tetragonal Sr2SiAs2F2 (space group P-4m2, #115) by r2SCAN+rVV10 with independent particles and r2SCAN+rVV10's gap, where absorption reaches 1 per μm (remark: by direct transitions alone, 0.27 eV above the indirect gap) => photon energy at which the absorption coefficient reaches 1 μm⁻¹ 0.52 eV
orthorhombic TlBaI3 (space group Cmcm, #63) by DD-r2SCANH with spin-orbit coupling => smallest vertical gap relative to the band gap Eg, both from DD-r2SCANH 0.17 eV
Zr2BCl (space group P63/mmc) by PBEsol => magnetization M 0.0 μB/atom
rhombohedral Na2AlO2 (space group R-3m, #166) by r2SCAN+rVV10, from the optical spectrum => intraband plasma frequency 3.73 eV
K2CdSnS4 (space group C2) by r²SCAN => bulk modulus 24 GPa
monoclinic W2MoS6 (space group Cm, #8) by r2SCAN+D4, averaged at 300 K => direction-averaged hole mass 0.79 m0
rhombohedral CsTlO2 (space group R-3m, #166) by B3LYP => enthalpy of formation -0.9 eV/atom
Ga4GeSiTe2 (space group I-4) by r²SCAN => Eg^dir (r2SCAN starting bands) 1.03 eV
In3Si2H2S3 (space group P21/m) by r2SCAN+rVV10 => m*_DOS,e 0.39 m0, lightest principal electron mass 0.25 m0, maximum directional electron effective mass 9.66 m0, energy separation to the next conduction band at the CBM 0.17 eV, valence-band DOS effective mass 0.82 m0, mh* along the lightest direction 0.16 m0
cubic Ca3GaN (space group Pm-3m, #221) by r²SCAN => magnetization M 0.0 μB/atom
rhombohedral Li2BiSeBr3 (space group R3m, #160) by r2SCAN+D4 => CBM effective mass 0.38 m0
monoclinic CsPdPtSe3 (space group C2/m, #12), gap: own, wavelength: 589, thickness: 500 by r2SCAN+rVV10 => birefringence (λ = 589 nm) 0.388
monoclinic InGa2AsTe3 (space group Cm, #8) by r²SCAN => theoretical electronic band gap 1.0 eV
hexagonal BaPd3Zn2 (space group P6/mmm, #191) by r²SCAN => magnetization M 0.0 μB/atom
tetragonal Zr4TcOs3 (space group P4/mmm, #123) by r²SCAN => mass density 12.22 g/cm3, atomisation energy per atom 7.26 eV/atom, DOS at EF 0.289 per eV per atom
orthorhombic RbCuO (space group Cmcm, #63) by r2SCAN+rVV10 => mass density 3.99 g/cm3, formation energy with respect to competing phases 15 meV atom⁻¹, atomisation energy per atom 3.66 eV/atom
rhombohedral YThP2 (space group R-3m, #166) by PBEsol, Reuss's bound at 300 K => PBEsol Reuss bulk modulus KR at 300 K 102 GPa
monoclinic Ho2MgTiO6 (space group P21/m, #11) by PBEsol => enthalpy of formation -3.4 eV/atom
cubic Sr3In (space group Fm-3m, #225) by r²SCAN => width of the photon-energy interval showing hyperbolic behaviour 0.00 eV, C* value in CIELAB colour space 7, L* 77, a* 6, b* (yellowness/blueness) -3, lowest principal plasma energy 2.81 eV
CaSn2P2 (space group R-3m) by r²SCAN => volume per atom 25 Å3/atom
α-ThSi2-type lanthanum disilicide (space group I41/amd, #141) by linear response in PBEsol => electron-phonon coupling constant 0.55
trigonal KPd3Bi4 (space group P-3m1, #164) by r²SCAN => enthalpy of formation -0.3 eV/atom
RbBaP (space group Pnma) by r2SCAN+rVV10 => volume per atom 36 Å3/atom
rhombohedral Y2CF2 (space group R-3m, #166) by r2SCAN+rVV10 => mass density 4.83 g/cm3, formation energy with respect to competing phases 90 meV atom⁻¹, atomisation energy per atom 6.29 eV/atom